Task: estimate the HSE result for near-interface Cu_Ga plus H in an a-SiO2/a-InGaZnO4 stack (depth in a-InGaZnO4 = 2.8 Å, relative to interface 1) (remark: one site in one model; this method missed its lab check).
Answer: isotropic 63Cu hyperfine parameter at the most spin-polarized atom in charge state +1 -251.0 MHz